{"compound": "PtAl2", "space_group": "Fm-3m", "system": "In migration by the vacancy mechanism, on Al's site, paired with a vacancy of Al", "method": "r²SCAN", "remark": "not checked against measurements", "solute–vacancy binding energy (positive = attractive) [eV]": 0.20}
{"compound": "MoN", "space_group": "#62", "system": "Mg diffusion by exchange with a vacancy, on the Mo site, paired with a V_Mo, axes b < c < a", "method": "r²SCAN", "remark": "not checked against measurements; the perfect host can distort, which makes this less sure; a structure wasn't relaxed in its final electronic state", "solute–vacancy binding energy (positive = attractive) [eV]": 0.35}
{"compound": "TaC", "space_group": "Fm-3m", "system": "Ga migration by the vacancy mechanism, on C's site, paired with a vacancy of C", "method": "RPBE on r²SCAN geometries", "remark": "not checked against measurements", "solute–vacancy binding energy (positive = attractive) [eV]": 0.09}
{"compound": "Ta2C", "space_group": "#164", "system": "Fe diffusion by exchange with a vacancy, on the Ta sublattice, in a pair with one Ta vacancy", "method": "r²SCAN", "remark": "not checked against measurements", "solute–vacancy binding energy (positive = attractive) [eV]": 0.61}
{"compound": "MoC", "space_group": "#187", "system": "Ag diffusion by exchange with a vacancy, on the C sublattice, in a pair with one C vacancy", "method": "r²SCAN", "remark": "not checked against measurements; the host rearranges differently round the pair and the lone vacancy", "solute–vacancy binding energy (positive = attractive) [eV]": 0.74}
{"compound": "HfB2", "space_group": "#191", "system": "Fe diffusion by exchange with a vacancy, on the Hf sublattice, in a pair with one Hf vacancy", "method": "optB86b-vdW on r²SCAN geometries", "remark": "not checked against measurements; may not be converged with the cell's size", "solute–vacancy binding energy (positive = attractive) [eV]": -0.04}
{"compound": "TaN", "space_group": "#187", "system": "Ir diffusion by exchange with a vacancy, on the N sublattice, in a pair with one N vacancy", "method": "optB86b-vdW on r²SCAN geometries", "remark": "not checked against measurements", "solute–vacancy binding energy (positive = attractive) [eV]": 1.25}
{"compound": "HfC", "space_group": "#225", "system": "Rh diffusion by exchange with a vacancy, on the Hf sublattice, in a pair with one Hf vacancy", "method": "optB86b-vdW on r²SCAN geometries", "remark": "not checked against measurements", "solute–vacancy binding energy (positive = attractive) [eV]": 1.38}